First-principles data

Q: What does PET-OMat-S+D3(BJ) (machine-learned potential) give for Ga2Al2P3As (Pm)?
A: The E<sub>form</sub> is -0.45 eV atom⁻¹.